DFT results

According to DFT (r2SCAN), Pt₃Ru₂ (#166) has a ρλ figure of merit along the worst transport axis of 11.9 ×10⁻¹⁶ Ω m².
According to DFT (r2SCAN), Co₂TaZr (#38) has a ρλ figure of merit along the worst transport axis of 16.7 ×10⁻¹⁶ Ω m² and a current spin polarization of -1 %.
According to DFT (r2SCAN), Ru₂CaSrGe₂ (#99) has a ρλ figure of merit along the worst transport axis of 150 ×10⁻¹⁶ Ω m².
At the DFT (r2SCAN) level, Cu₂ZrSc₃ (#99) shows a ρλ figure of merit along the worst transport axis of 28.0 ×10⁻¹⁶ Ω m² and a current spin polarization of 8 %.
According to DFT (r2SCAN), Zr₃Sc (#194) has a ρλ figure of merit along the worst transport axis of 21.1 ×10⁻¹⁶ Ω m².
At the DFT (r2SCAN) level, Sc4ZnGa (C2/m) shows a ρλ figure of merit along the worst transport axis of 153 ×10⁻¹⁶ Ω m².
At the DFT (r2SCAN) level, Ni₆Zr₃P₅ (#59) shows a ρλ figure of merit along the worst transport axis of 31.0 ×10⁻¹⁶ Ω m².
At the r2SCAN+rVV10 level, GaY₄Te₃ (#13) shows a ρλ figure of merit along the worst transport axis of 35.8 ×10⁻¹⁶ Ω m².
At the DFT (r2SCAN) level, PbHgSr (#186) shows a ρλ figure of merit along the worst transport axis of 98.9 ×10⁻¹⁶ Ω m².
At the DFT (r2SCAN) level, In₅Ag₃Ba₂ (#72) shows a ρλ figure of merit along the worst transport axis of 28.9 ×10⁻¹⁶ Ω m².
According to DFT (r2SCAN), Al₂Pd₂Y (#129) has a ρλ figure of merit along the worst transport axis of 18.5 ×10⁻¹⁶ Ω m².
According to DFT (r2SCAN), SnZrAgS₄ (#74) has a ρλ figure of merit along the worst transport axis of 47.6 ×10⁻¹⁶ Ω m².
At the DFT (r2SCAN) level, ZrTi2Ni2Pd2As4 (Pm) shows a ρλ figure of merit along the worst transport axis of 221 ×10⁻¹⁶ Ω m².
According to DFT (r2SCAN), Ag₉Pd₄La₁₁ (#65) has a ρλ figure of merit along the worst transport axis of 33.7 ×10⁻¹⁶ Ω m².
According to DFT (r2SCAN), Au3InGa7 (R-3c) has a ρλ figure of merit along the worst transport axis of 15.4 ×10⁻¹⁶ Ω m².
According to DFT (r2SCAN), AlZn₂Sc (#63) has a ρλ figure of merit along the worst transport axis of 16.3 ×10⁻¹⁶ Ω m².
At the DFT (r2SCAN) level, Ta₆C₃N (#146) shows a ρλ figure of merit along the worst transport axis of 17.7 ×10⁻¹⁶ Ω m².
According to DFT (r2SCAN), Mo₂As₃P (#8) has a ρλ figure of merit along the worst transport axis of 51.7 ×10⁻¹⁶ Ω m².
At the DFT (r2SCAN) level, GaIn₃Ti₄ (#123) shows a ρλ figure of merit along the worst transport axis of 85.2 ×10⁻¹⁶ Ω m².
According to DFT (r2SCAN), AlCu₃Sr₂Ge₄ (#115) has a ρλ figure of merit along the worst transport axis of 47.7 ×10⁻¹⁶ Ω m².
According to DFT (r2SCAN), Ag₅MgCa₂ (#139) has a ρλ figure of merit along the worst transport axis of 14.6 ×10⁻¹⁶ Ω m².
According to DFT (r2SCAN), AgCo₂La₂ (#65) has a ρλ figure of merit along the worst transport axis of 37.9 ×10⁻¹⁶ Ω m².
According to DFT (r2SCAN), Rh₃Ca₂As₂ (#12) has a ρλ figure of merit along the worst transport axis of 36.9 ×10⁻¹⁶ Ω m².
At the DFT (r2SCAN) level, CuPd₆Sb₂ (#12) shows a ρλ figure of merit along the worst transport axis of 16.0 ×10⁻¹⁶ Ω m².